The C interstitial (Cᵢ) in β-gallium(III) oxide [C2/m] (charge state +4, free-carrier scattering neglected, defect concentration 1 × 10²⁰ cm⁻³, directionally averaged) was studied in HSE06 (partly with r2SCAN force constants) + T-matrix and Boltzmann transport (remark: the same calculation in r2SCAN missed its lab check on dopants that give free carriers; the defect's scattering is probably a little low; rough, as a distortion around the defect is nearly unstable), where its lattice thermal conductivity κL at 200 K equals 11.2 W/(m K), its lattice thermal conductivity κL at 400 K equals 7.12 W/(m K) and its lattice thermal conductivity κL at 600 K equals 5.36 W/(m K).
The recoil ejection of OH from the surface of hydroxylated monoclinic HfO2(-111), with 2.3 terminal OH, 2.3 bridging OH and 2.3 H2O per nm² (8.088 eV center-of-mass recoil of OH along the outward normal, with its O atom 0.56 Å below the highest atom and 1 O-Hf bond to the substrate, cell area 1.31 nm², T = 0 K, one trajectory) was studied in r2SCAN molecular dynamics (remark: the fragment may still share charge with the slab where its flight was stopped), where its change in potential energy ΔU at t = 50.29 fs equals 4.92 eV, its change in potential energy ΔU at t = 59.24 fs equals 5.17 eV, its change in potential energy ΔU at t = 70.11 fs equals 5.39 eV and its change in potential energy ΔU at t = 81.09 fs equals 5.55 eV.
Within r2SCAN, CdTe (F-43m) with I on 1.56% of the Te sites (2.3×10²⁰ cm⁻³) (periodic array of neutral dopants, at the undoped r2SCAN+rVV10 lattice) (remark: not checked against measurements) is found to have an average linear lattice strain if the cell were allowed to relax of 0.179 %, a (Δa/a)/N_dopant of 7.94 Å3 and a calculated strain-only band gap change ΔEg on doping of -0.017 eV.
Within r2SCAN, a Si–Si defect pair (Si_Zr–Si_Zr) in monoclinic zirconium dioxide (charge 0, C1 symmetry, local vibrational mode: the 2nd highest of 3) (remark: its lab check passed, but had no case like this) is found to have a harm. freq. of 888 cm⁻¹, a harmonic frequency calculated in the 72-atom host supercell with one k-point of 896 cm⁻¹ and a harmonic vibrational wavenumber with ³⁰Si substituted for ²⁸Si at both Si atoms of the defect of 877 cm⁻¹.
A Zn atom (bonded to 4 O; 3.54 Å from the defect) at interstitial H (charge -1; as H on metal; nearest metals Zn at 1.6 Å, In at 1.9 Å, Zn at 2.4 Å, Zn at 3.1 Å and Zn at 3.4 Å) in amorphous ternary oxide containing indium and zinc in a mole ratio of 1 to 3 was studied in HSE06 on r2SCAN geometries (remark: such values missed their lab check; a learned potential made the glass; usually not the lowest form at this charge), where its ⁶⁷Zn C_Q equals 27.9 MHz.
The reaction HfI* + F* + HI(g) → HfI2* + HF(g) at a top Hf atom (originally bonded to 6 F) on amorphous HfOF₂ (1.39 nm² surface cell) was studied in RPBE//r2SCAN+rVV10 (remark: not checked against measurements; a state may be metastable; one site of one small amorphous model), where its ΔE of ligand uptake equals 1.08 eV.
Within PBE0-D3(BJ)/SMD//B3LYP-D4, the aqueous cleavage of the Si-Si bond of SiH3-SiH3 (a cluster model of silicon) by OH⁻ (1 further explicit water, etchant at 1 mol/L, associative path) (remark: this method missed its lab check; the change with temperature is unreliable; with so few waters the barrier may be far off) is found to have a base-10 logarithm of the per-bond Eyring rate in s⁻¹ at 80 °C and an etchant concentration of 1 mol L⁻¹ of 6.2.
an O vacancy near the interface of HfO2/SiO2 on Si(001) (model 2) (3.1 Å from the second SiO₂/HfO₂ interface, numbered 3, into amorphous HfO₂, 3 Hf bonded) was studied in HISS (remark: one site in one model; shallow levels aren't counted; a nearby site is lower; a lower state of another sort isn't counted; includes a wider rearrangement of the stack; a lower structure may be missing), where its stable defect charge at EF − EV = 0, with EV that of Si equals 2 e and its stable defect charge at the n-type limit of the Si gap (EF = E_CBM) equals 0.00 e.
A Ga atom (neighbours O at 1.84, 1.89 and 1.89 Å; H at 1.56 Å; nearest metal Zn at 3.15 Å; 1.56 Å from the defect) at an O vacancy holding two H (charge 0; as two H on metals; the missing O was bonded to 2 Ga and 1 Zn; nearest metals Ga at 2.0 Å, Zn at 2.0 Å, Ga at 2.3 Å, Ga at 3.2 Å and Ga at 3.2 Å) in amorphous ternary oxide containing gallium and zinc in a mole ratio of 2 to 1 was studied in r2SCAN (remark: not checked against measurements; a learned potential made the glass; with the core hole its sign may differ), where its initial-state Ga 1s core-level shift (CLS) from the mean Ga binding energy in the defect-free film equals -0.14 eV and its initial-state contribution to the Ga 1s binding energy shift, referenced to the same atom with no defect present equals 0.08 eV.
Within r2SCAN + T-matrix and Boltzmann transport, the Al interstitial (Alᵢ) in InP (indium(III) phosphide) (q = +2, S = 1/2, n_def = 1 × 10²⁰ cm⁻³, no scattering by free electrons or holes) (remark: this method missed its lab check on dopants that give free carriers; the defect's scattering is probably a little low; leaves out scattering by the defect's spin or reorientation) is found to have a lattice thermal conductivity κL at 200 K of 37.5 W/(m K), a lattice thermal conductivity κL at 400 K of 20.6 W/(m K) and a lattice thermal conductivity κL at 600 K of 14.2 W/(m K).
Within r2SCAN+rVV10, an MFM capacitor at V = 0 (film: Pca21 Hf₀.₅Zr₀.₅O₂ (001), both electrodes: TiN (111) with Ti termination) (8 cation planes thick, ordered alloy, rock-salt TiN strained to fit the film, abrupt single-domain model, polarization counted from cubic fluorite, polarized from bottom to top, with one O moved from the film's outermost layer into the electrode at the top interface, one per 79 Å², neutral cell, planes counted from the interface that the polarization points away from) (remark: not checked against measurements; an electrode reconstructed; the defect may be spread over several sites; the film became distorted at an interface) is found to have an average Bader charge of the cations in cation plane 7 of 2.39 e and an average Bader charge of the cations in cation plane 8 of 2.03 e.
Within PBEsol, wurtzite AlN alloyed with Li and Hf at 12.5% and 25% of the cation sites, respectively (zero pressure, single Al₃₀Hf₁₂Li₆N₄₈ SQS realization, uniform (no nucleation or domain walls) switching through the layered hexagonal structure) (remark: the same calculation in r2SCAN+rVV10 missed its lab check; real films switch at far lower fields) is found to have an Ec (intrinsic, max. path slope, forward) of 3.0 MV/cm and an intrinsic Ec from the steepest slope of the path (backward) of 4.4 MV/cm.
Within ωB97X-D3(BJ), gaseous Al(C2H5)(CH3O)2 is found to have a magnitude of the dipole moment of 1.13 D.
Cleavage through a sheet of P on N sites in the (10-10) plane of TaN [P-6m2] (WC-type structure, 2.95 P per nm² or 1 per 4 primitive cells of the plane, neutral cell, cut between atomic planes 1.70 Å apart, with N outermost on one side and Ta on the other) was studied in r2SCAN (remark: r2SCAN probably overstates the clean faces' magnetism; the guest affects this cut only indirectly), where its unrelaxed separation energy at an opening displacement of 2.2 Å equals 6.261 J/m^2 and its energy per unit area to pull the two halves far apart without relaxation equals 6.466 J/m^2.
Within ωB97X-D3(BJ), the gas-phase silylation MoO2I2 + SiHCl3 → MoO2(SiCl3)I + HI is found to have an activation entropy at 298 K and 1 bar relative to the separated reactants on the singlet surface of -157.8 J/(mol K) and a ZPE(TS) − ΣZPE(isolated reactants) for the singlet path of -8.2 kJ/mol.
An O atom (bonded to 2 In and 1 Zn; 2.39 Å from the defect) at interstitial H (charge -1; as H on metal; nearest metals Zn at 1.6 Å, In at 1.9 Å, In at 3.1 Å, In at 3.3 Å and Zn at 3.5 Å) in amorphous In-Ga-Zn-O (In:Ga:Zn = 2:1:3) was studied in HSE06 on r2SCAN geometries (remark: such values missed their lab check; a learned potential made the glass; usually not the lowest form at this charge), where its ¹⁷O QCC (C_Q) equals 5.01 MHz.
Within RPBE on r2SCAN geometries, solute Nb atoms in W (tungsten) [Pm-3n] (remark: the same calculation in r2SCAN missed its lab check on differences between solutes) is found to have an activation energy for vacancy-mediated diffusion at equilibrium, referenced to the most stable site of 6.37 eV.
AlI3 adsorbed on Al/Ni-terminated NiAl(110) precovered with 3.0 Me-amd per nm² (1.64 nm² cell, Me-amd: N,N'-dimethylacetamidinate) was studied in RPBE//rev-vdW-DF2 (remark: the same calculation in rev-vdW-DF2 missed its lab check on clean surfaces; a pose with a barely broken bond is lower; an adsorbed state may be short-lived; it may split as it lands), where its surface binding energy of the adsorbate, Eb (negative if bound) equals 0.13 eV.
the product complex of the gas-phase protolysis RhCl3 + HBr → RhBrCl2 + HCl (singlet) was studied in ωB97M-V//ωB97X-D3(BJ) (remark: not checked against measurements; a ground state's spin is unsure), where its enthalpy at 298 K with respect to the infinitely separated reactants equals -74.3 kJ/mol.
Within rev-vdW-DF2, B–F bond scission of BF* to B* + F* over Ir(100) (remark: not checked against measurements) is found to have a reaction energy E_rxn, non-interacting separate adsorbates of 1.22 eV.
Within r2SCAN on HSE06 geometries, an Y–Al defect pair (Y_Hf–Al_Zr) in HfZrO₄ (HZO) [Pc] (polar orthorhombic phase, Hf and Zr in alternate (001) planes, charge -1, spin 1/2, about C1 symmetry, nucleus: Zr with 7 O at 2.02 to 2.40 Å, 2.4 Å from the atom with the most spin) (remark: this charge is never the stable one; the isotropic part lacks core polarization; in a test radical the isotropic part was over 25% off the all-electron value) is found to have a b(⁹¹Zr) (axial hf coupling, A∥ = a + 2b) of -0.25 MHz.
A Zn atom (bonded to 4 O; 2.85 Å from the defect) at an O vacancy holding two H (charge 0; as two H on metals; the missing O was bonded to 4 Zn; nearest metals Zn at 2.0 Å, Zn at 2.1 Å, Zn at 2.4 Å, Zn at 2.8 Å and Zn at 2.9 Å) in amorphous ternary oxide containing gallium and zinc in a mole ratio of 1 to 5 was studied in LAK on r2SCAN geometries (remark: such values missed their lab check; a learned potential made the glass; includes a lasting rearrangement of the glass), where its ⁶⁷Zn C_Q equals -21.4 MHz.
Si₃Ge (P-4m2) with a substitutional Zn concentration of 7.5×10²⁰/cm³ (6.25% of Ge lattice sites) (ordered alloy supercell, periodic charge-neutral doping, pristine r2SCAN lattice constants, SOC not included) was studied in LAK on r2SCAN geometries (remark: not checked against measurements; the band is ill-defined at some k-points), where its band-unfolding weight on the Fermi surface equals 67 %, its fraction of the band's weight on zinc at the Fermi surface equals 10 % and its replaced-atom character of the undoped band at the Fermi surface equals 2.1 %.
a Fe adatom on Ru(10-10) was studied in PBEsol (remark: the same calculation in r2SCAN+rVV10 missed its lab check on barriers), where its hopping diffusion barrier along the second easiest direction equals 1.087 eV.
Within HSE06 ΔSCF, a Ge atom (bonded to 3 Si at 2.41 to 2.46 Å; 3.5 Å from the defect's centre; 0.5 Å into the Si0.5Ge0.5 from the interface) at a Si vacancy (charge -2; 2.0 Å into the Si from the interface) in a stack of pseudomorphic Si0.5Ge0.5 on Si(001) (remark: atoms' shifts narrowly missed their lab check; one small model of the interface) is found to have a Ge 2p binding energy shift with respect to the same atom without the defect of -1.08 eV.
Within r2SCAN, Cu₃Sn [Pmmn] (D0a, cell axes b < c < a, (010) plane sheared toward [100], stress-free in all other components) is found to have a bond length d of the most stretched Cu–Cu pair at a shear strain of 0% of 2.625 Å, a bond length d of the most stretched Cu–Cu pair at a shear strain of 1.4% of 2.643 Å, a bond length d of the most stretched Cu–Cu pair at a shear strain of 3.5% of 2.676 Å, a bond length d of the most stretched Cu–Cu pair at a shear strain of 7% of 2.740 Å, a bond length d of the most stretched Cu–Cu pair at a shear strain of 10.5% of 2.811 Å and a bond length d of the most stretched Cu–Cu pair at a shear strain of 14% of 2.896 Å.
Within DD-PBE0 on HSE06 geometries, a H–As defect pair (Hᵢ–As_N) in GaN (gallium(III) nitride) (charge 0, spin 1/2, about Cs symmetry, nucleus: N with 1 H at 1.06 Å and 3 Ga at 1.90 Å, 2.87 Å from the atom with the most spin) (remark: this charge is never the stable one) is found to have a ¹⁴N isotropic hyperfine coupling constant of 59.4 MHz, an axial part b of the ¹⁴N hyperfine interaction (A∥ = a_iso + 2b) of 8.82 MHz, a CQ(¹⁴N) of 0.73 MHz and a local spin population from Voronoi analysis of 0.150 electrons.
Within CCSD(T)//ωB97X-D3(BJ), gaseous Ta(NtBu)F (name: (tert-butylimido)fluorotantalum) (remark: not checked against measurements) is found to have a vertical ionisation energy (VIE) of 7.30 eV, an adiabatic ionization energy of 7.18 eV, a vertical electron affinity of 1.01 eV, an electron affinity (adiabatic) of 1.33 eV and a negative-ion vertical detachment energy of 1.82 eV.
Hf incorporated on the Si sublattice (Hf_Si) in CoSi₂ (cobalt disilicide) [Fm-3m] (chemical potentials bounded by the elemental phases or spontaneous vacancy formation, competing compounds not considered) was studied in RPBE on r2SCAN geometries (remark: not checked against measurements), where its defect formation energy of dissolved Hf, Co-rich chemical potentials, bulk Hf reference equals -0.06 eV and its defect formation energy of dissolved Hf, Si-rich chemical potentials, bulk Hf reference equals 0.56 eV.
P on Si's site next to interstitial H in alpha-quartz SiO2 [P3221] (net spin 0 μB at charge 0 and 1 μB at charge -1) was studied in DD-r2SCAN (remark: one charge is never the lowest (negative U)), where its charge-state transition level (-1/0) referenced to the VBM equals 9.18 eV and its charge-state transition level (-1/0) under the CBM equals 1.40 eV.
hydroxylated α-Al2O3(1-102), with 4.1 terminal OH and 4.1 bridging OH per nm², after adsorbing 0.8 HCl per nm² (1.22 nm² surface cell) was studied in r2SCAN+rVV10 (remark: from a provisional projection; the starting surface has a lower form), where its average H–O ICOHP of added H bonded to 1 O equals -8.47 eV and its mean ICOBI per H–O bond, added H with 1 O neighbours equals 0.65.
the aqueous cleavage of the Si-C bond of Si(OH)3-CH3 (a cluster model of a low-k organosilicate) by water (4 further explicit waters, in pure water, an alternative to the lowest path found, dissociative path) was studied in LC-ωPBE-D3(BJ)/SMD//B3LYP-D4 (remark: this method missed its lab check; rough, as a constrained structure stands in for a saddle), where its Gibbs free energy barrier at 25 °C (largest rise from the reactants or any preceding minimum) equals 208.2 kJ/mol.